DFT results

When an O atom (bonded to 1 In and 2 Ga; 2.72 Å from the defect) at an O vacancy holding one H (charge -1; as H on metal; the missing O was bonded to 2 Ga and 1 Zn; nearest metals Zn at 1.7 Å, Ga at 1.7 Å, Ga at 2.9 Å, Ga at 3.5 Å and In at 3.8 Å) in low-density amorphous InGaZnO$_{4}$ (4.75 g/cm³) is calculated with r2SCAN meta-GGA (remark: such values missed their lab check; a learned potential made the glass; metals trap two of the electrons, and in HSE06 such forms are almost never as stable as charge +1), the quadrupole coupling C_Q of ¹⁷O is 5.05 MHz and the field-gradient asymmetry η is 0.72.